Calculated properties

thermally activated (plasma-free) ALD of CoSi2 on CoSi2(110) exposing both Co and Si, exposures in the order CoCl2, SiH4, H2, doses: 10 Pa for 2 s then 100 Pa for 10 s then 100 Pa for 10 s, with 5 s purges
functional: a mean-field microkinetic model on rev-vdW-DF2 (worse than guessing on published processes)
remark: this model missed its lab check; growth may be false or begin too cold, as the functionals may put it too far downhill; growth from the precursor alone may be false; unlimited, CVD-like growth from an endless supply of gas; the amount may depend on the film's assumed reach
net Co deposition per ALD cycle at 300 °C: 49 atoms/nm²
net Si deposition per ALD cycle at 300 °C: 98 atoms/nm²
net Co deposition per ALD cycle at 400 °C: 61 atoms/nm²
net Si deposition per ALD cycle at 400 °C: 120 atoms/nm²

thermal ALD of Co on Co(0001) from Co(iPr-amd)2, then chd, doses: 10 Pa for 2 s then 100 Pa for 10 s, with 5 s purges, chd: 1,3-cyclohexadiene, iPr-amd: N,N'-diisopropylacetamidinate
functional: a mean-field microkinetic model on r2SCAN+rVV10//rev-vdW-DF2 (worse than guessing on published processes)
remark: this model missed its lab check; the precursor already loosens a ligand as it lands; the model has no sink for the precursor's carbon, so any that stays limits growth; the precursor may be bound too weakly, as this method favours another spin; saturation is unsure, as dense layers rebuild the surface; self-limited growth, with solid C favoured
net Co deposition per ALD cycle at 300 °C: 0.91 atoms/nm²
net Co deposition per ALD cycle at 400 °C: 0.57 atoms/nm²